Within DFT-PBEsol, CaSi4U (space group Pmma) (remark: not the ground state) is found to have a volume per atom of 18.2 Å^3/atom.
Within DFT-HSE06, Sc3InGaN5 (space group Imm2) (-1.5% biaxial strain in the (001) plane) is found to have a calculated lowest direct band-gap energy E_dir of 2.112 eV, a strain energy per atom of 7.971 meV/atom and an average in-plane normal stress (+ tensile, − compressive) of -7.438 GPa.
argon (space group R-3m) was studied in PET-OMAD-S+D3(BJ) (machine-learned potential), where its volume per atom equals 38.9 Å^3/atom.
AuAsF6 (space group Fm-3m) was studied in DFT-PBEsol, where its E_form equals -1.57 eV/atom.
GePb3Se4 (space group R-3m) was studied in DFT-PBEsol, where its E_form equals -0.45 eV/atom.
Within PET-MAD-S 1.6+D3(BJ) (machine-learned potential), ScAlBr6 (space group Fm-3m) is found to have a G_Hill of 23.63 GPa, an aggregate Young's modulus Y (VRH) of 58.86 GPa, a single-crystal elastic constant C11 of 85.94 GPa, a single-crystal elastic constant C12 of 14.93 GPa, a single-crystal elastic constant C44 of 17.89 GPa and a ν_VRH of 0.246.
Within r2SCAN+rVV10, W3SSe5 (space group Cm) is found to have an electronic DOS in a window of about ±0.2 eV centered on the Fermi energy of 0.342 states/eV per atom.
Pd5Si3 (space group Cmmm) was studied in r2SCAN-L, where its calculated electronic band gap equals 0.00 eV.
O8Si3Sn (space group C2) (+4.5% biaxial strain in the (001) plane) was studied in rigid-ion Morse (force field), where its volume per atom equals 16.6 Å^3/atom.
Ti4PdCu (space group P4/mmm) was studied in DFT-PBEsol, where its E_form equals -0.29 eV/atom.
Within CHGNet 0.3.0 (machine-learned potential), CuLi2S4Sb (space group Pc) (+1% biaxial strain in the (001) plane) is found to have a volume per atom of 21.5 Å^3/atom.
Mn3NbTe4 (space group P-43m) was studied in PET-OMat-S (machine-learned potential), where its E_form equals -0.17 eV/atom.
CdHg3Zn4Se8 (space group P3m1) was studied in Stillinger-Weber (force field), where its bulk modulus equals 59 GPa.
Within SevenNet-0 (machine-learned potential), Bi2O6Ru (space group C2/m) is found to have a volume per atom of 13.9 Å^3/atom.
Within DFT-HSE06, CsKCa2P2 (space group P4mm) is found to have a strong-absorption edge at α = 10 × 10⁴ cm⁻¹ of 2.991 eV, a reflectivity R(λ = 589 nm) of 18.97 %, a RI at 589 nm of 2.543, a 589 nm extinction coefficient of 0.000, a RI at 193 nm of 1.033 and a 193 nm extinction coefficient of 1.405.
Ag2Mn2NiO6 (space group R3) (at 4 GPa) was studied in rMS-RPBEl, where its total magnetic moment per atom equals 0.18 μ_B/atom.
Within DFT-PBEsol, Co3Pd5 (space group P2/m) (remark: not the ground state) is found to have an average distance from the Co site to its 12 nearest neighbors of 2.649 Å.
Within DFT-r2SCAN, Al3As2B3Sb4 (space group P3m1) (-0.8% biaxial strain in the (0001) plane) is found to have an electronic DOS in a window of about ±0.4 eV centered on the Fermi energy of 0.091 states/eV per atom, a strain energy per atom of 1.454 meV/atom and an average in-plane normal stress (+ tensile, − compressive) of -1.316 GPa.
Within HSE12, Rh2PbAs (space group Pmc21) is found to have a volume per atom of 17.7 Å^3/atom.
AlCuTi4 (space group P4/mmm) (+1.5% biaxial strain in the (110) plane) was studied in MACE-MPA-0 (machine-learned potential), where its volume per atom equals 16.2 Å^3/atom.
Within DFT (LDA), selenium trioxide (space group Cmcm) (at 1 GPa) (remark: doubtful: it relaxed to a cell whose proportions differ from the given one's by over 8%) is found to have an electron effective mass m* of 0.54 m₀.
Within rVV10, C10H4F2O2Se (space group Pnma) is found to have a lowest zone-centre optic mode frequency (negative when imaginary) of 20.79 cm^-1.
Within PBEsol+DMFT, CoMo7 (space group Im-3m) is found to have a long-time d-shell moment in the paramagnet (maximum over sites) of 0.926 Bohr magnetons, a max. d-shell μ_inst of 1.771 Bohr magnetons and a quasi-particle mass in units of the bare band mass of 1.712.
COS (space group R3m) was studied in r2SCAN+D3(BJ), where its calculated lowest direct band-gap energy E_dir equals 5.252 eV.